Task: estimate the HISS + one-dimensional multiphonon theory with HSE06 coupling result for interstitial Ge in diamond cubic Si (Fd-3m) (net spin 1 μB at charge +1 and 0 μB at charge 0, in a metastable form at charge +1) (remark: one charge is never the lowest (negative U); from an extrapolated curve; other routes probably dominate; such values missed their lab check badly, and real capture can be far faster).
Answer: σn(T = 300 K) for direct multiphonon capture of an electron at a defect of charge +1 1.4e-19 cm²

Task: estimate the HSE06 + one-dimensional multiphonon theory result for an aluminum vacancy defect next to a beryllium atom occupying an aluminum lattice site in wurtzite aluminum nitride (No. 186) (spin state with total moment 1 μB for defect charge +1 and 0 μB for defect charge 0, metastable form of the defect at charge +1) (remark: the same atoms are lower as another defect; may be a broken-symmetry spin state; the spin is unsure; from an extrapolated curve; near or past the s-wave limit, so it only shows fast capture; such values missed their lab check badly, and real capture can be far faster).
Answer: direct multiphonon hole capture cross-section at room temperature, charge state 0 1.1e-14 cm², direct multiphonon hole capture cross-section at 150 K, charge state 0 1.2e-14 cm², direct multiphonon hole capture cross-section at 450 K, charge state 0 1.1e-14 cm², direct multiphonon rate coefficient for hole capture at room temperature into the defect with initial charge q = 0 9.8e-08 cm³/s and Ea of the hole-capture cross-section σp(T) around 300 K (initial charge state q = 0) 0.00 eV

Task: estimate the HSE06 + one-dimensional multiphonon theory result for F on O's site in monoclinic HfO2 (P21/c) (on the O site with 3 Hf neighbours at a mean 2.08 Å, net spin 0 μB at charge +1 and 1 μB at charge 0) (remark: from an extrapolated curve; near or past the s-wave limit, so it only shows fast capture; such values missed their lab check badly, and real capture can be far faster).
Answer: σn(T = 300 K) for direct multiphonon capture of an electron at a defect of charge +1 3.4e-14 cm², σn(T = 150 K) for direct multiphonon capture of an electron at a defect of charge +1 1.7e-14 cm², σn(T = 450 K) for direct multiphonon capture of an electron at a defect of charge +1 4.9e-14 cm², electron capture coefficient Cn at room temperature by direct multiphonon capture, initial charge state +1 3.2e-07 cm³/s and Ea of the electron capture cross section around 300 K, defect initially in charge state +1 0.03 eV

Task: estimate the HISS + one-dimensional multiphonon theory with HSE06 coupling result for a beryllium atom occupying a carbon lattice site in 4H-silicon carbide (quasi-cubic C site, spin moment 3 μB in charge state +1 and 2 μB in charge state 0) (remark: one charge is never the lowest (negative U); the same atoms are lower as another defect; the spin is unsure; from an extrapolated curve; other routes probably dominate; such values missed their lab check badly, and real capture can be far faster).
Answer: σn(T = 300 K) for direct multiphonon capture of an electron at a defect of charge +1 1.7e-23 cm²